First-principles data

| Compound | Case | Theory | Remark | Initial-state Ga 1s binding-energy shift (relative to its element's mean in the defect-free film) [eV] | Initial-state Ga 1s binding-energy shift (relative to the same atom without the defect) [eV] |
|---|---|---|---|---|---|
| amorphous InGaZnO4 (cooled at 3 K/ps) | Ga atom (bonded to 5 O; 3.54 Å from the defect) at an O vacancy holding one H (charge -1; as H on metal; the missing O was bonded to 1 Ga and 3 Zn; nearest metals Zn at 2.0 Å, Ga at 2.0 Å, In at 2.1 Å, Zn at 2.8 Å and Ga at 2.9 Å) | DFT-r2SCAN | not checked against measurements; a learned potential made the glass; metals trap two of the electrons, and in HSE06 such forms are almost never as stable as charge +1; without the cell's charged background, about 0.2 eV higher per unit of positive charge; with the core hole its sign may differ | -0.02 | -0.03 |
| amorphous In-Ga-Zn oxide (In:Ga:Zn = 1:3:2) | Ga atom (bonded to 4 O; 3.56 Å from the defect) (the lower in shift of 2 such) at an O vacancy holding one H (charge -1; as H on metal; the missing O was bonded to 3 Ga; nearest metals Ga at 1.6 Å, Ga at 1.8 Å, Ga at 2.1 Å, Ga at 3.4 Å and Ga at 3.6 Å) | DFT-r2SCAN | not checked against measurements; a learned potential made the glass; metals trap two of the electrons, and in HSE06 such forms are almost never as stable as charge +1; without the cell's charged background, about 0.2 eV higher per unit of positive charge; with the core hole its sign may differ | -0.49 | -0.12 |
| Ga2O3 in the amorphous phase | Ga atom (bonded to 4 O; 3.36 Å from the defect) at an O vacancy (charge 0; the missing O was bonded to 3 Ga; nearest metals Ga at 1.6 Å, Ga at 1.6 Å, Ga at 1.9 Å, Ga at 3.4 Å and Ga at 3.5 Å) | DFT-r2SCAN | not checked against measurements; a learned potential made the glass; with the core hole its sign may differ | 0.08 | -0.08 |
| amorphous oxide of Ga and Zn in the atomic ratio 1:5 | Ga atom (bonded to 4 O; 3.55 Å from the defect) at interstitial H (charge -1; as H on metal; nearest metals Zn at 1.6 Å, Zn at 1.8 Å, Zn at 1.9 Å, Zn at 3.3 Å and Zn at 3.4 Å) | DFT-r2SCAN | not checked against measurements; a learned potential made the glass; usually not the lowest form at this charge; without the cell's charged background, about 0.2 eV higher per unit of positive charge; with the core hole its sign may differ | 0.32 | 0.07 |